{"compound": "SiWO5", "space_group": "Pm", "system": "ε_biax = +1.5% in the (001) plane, all other strains zero", "method": "DFT (PBEsol)", "remark": "doubtful", "reciprocal of the direction-averaged inverse hole effective mass [m_e]": 3.567}
{"compound": "ordered CdTe0.5Se0.5", "space_group": "Cm", "system": "+3% uniaxial strain parallel to [010]", "method": "r2SCAN+D3(BJ)", "reciprocal of the direction-averaged inverse hole effective mass [m_e]": 0.243}
{"compound": "Ga6P4SbAs", "space_group": "Cm", "method": "DFT (PBEsol)", "reciprocal of the direction-averaged inverse hole effective mass [m_e]": 0.147}
{"compound": "ordered Zr0.25Ti0.75O2", "space_group": "P2/m", "system": "+3% (100) biaxial strain", "method": "GFN1-xTB (tight binding)", "reciprocal of the direction-averaged inverse hole effective mass [m_e]": 0.932, "total energy per atom referenced to zero strain [meV atom⁻¹]": 13.14, "average of the two in-plane principal stresses (tension taken as positive) [GPa]": 6.996}
{"compound": "MnSiN2", "space_group": "Pna21", "system": "-0.5% (010) biaxial strain", "method": "DFT (PBEsol)", "reciprocal of the direction-averaged inverse hole effective mass [m_e]": 1.185, "largest local magnetic moment (spin contribution) [μ_B]": 3.898, "total energy per atom referenced to zero strain [meV atom⁻¹]": 0.611, "average of the two in-plane principal stresses (tension taken as positive) [GPa]": -1.746}
{"compound": "Al3PAs2", "space_group": "P3m1", "method": "MS2", "reciprocal of the direction-averaged inverse hole effective mass [m_e]": 0.349}
{"compound": "Hf2ZrGeO8", "space_group": "P2/m", "method": "DFT (r2SCAN)", "reciprocal of the direction-averaged inverse hole effective mass [m_e]": 1.897}
{"compound": "Li2TaNbO6", "space_group": "P4/m", "method": "DFT (PBEsol)", "reciprocal of the direction-averaged inverse hole effective mass [m_e]": 1.771}